At the r²SCAN molecular dynamics level, one impact of a neutral 75 eV Ar atom on p(2×2) asymmetric-dimer model of clean Si(100) (incidence angle 0° from the normal, aiming point displaced 0.1 Å from the centre of the widest gap between the outermost atoms, closest approach of the incident line 2.00 Å to Si 1.4 Å down and 0.10 Å to Si 2.7 Å down from the top, substrate temperature 0 K, depths taken below the uppermost host atom, with negative values above it) (remark: one trajectory, not a mean) shows an E_kin of the projectile at 0.7 fs of 75.03 eV, an E_kin of the projectile at 4.1 fs of 74.98 eV, an E_kin of the projectile at 7.5 fs of 74.67 eV, an E_kin of the projectile at 10.9 fs of 73.50 eV, an E_kin of the projectile at 14.4 fs of 69.81 eV and an E_kin of the projectile at 18 fs of 61.06 eV. At the r²SCAN molecular dynamics level, one impact of a neutral 25 eV Ne atom on rearranged configuration of F- and NH-bearing amorphous Si3N4 (normal-incidence trajectory, lateral offset 1.77 Å from H (0.7 Å above top) and 1.30 Å from N (at top), T = 0 K, depths from the top host atom (positive into the slab)) (remark: one trajectory, not a mean; a learned potential made the glass) shows an E_kin of the projectile at 26.5 fs of 3.68 eV, an E_kin of the projectile at 36.4 fs of 5.45 eV, an E_kin of the projectile at 53.6 fs of 6.08 eV, an E_kin of the projectile at 70.6 fs of 5.83 eV, an E_kin of the projectile at 88.8 fs of 5.39 eV and an E_kin of the projectile at 106.4 fs of 5.66 eV. At the r²SCAN molecular dynamics level, one impact of a neutral 15 eV Ar atom on rearranged form of amorphous Al2O3 with F (incident along the normal, aimed at a point 0.1 Å from the highest atom, which is F, on a line that passes 0.07 Å from F 1.3 Å above the top and 0.98 Å from Al at the top, slab at 0 K, depths below the host's highest atom, negative above it) (remark: the total energy wasn't well conserved; one trajectory, not a mean; a learned potential made the glass) shows an E_kin of the projectile at 105.2 fs of 0.38 eV, an E_kin of the projectile at 147.1 fs of 0.17 eV, an E_kin of the projectile at 188.8 fs of 0.14 eV, an E_kin of the projectile at 229.9 fs of 0.28 eV, an E_kin of the projectile at 313.9 fs of 0.35 eV and an E_kin of the projectile at 355.9 fs of 0.35 eV.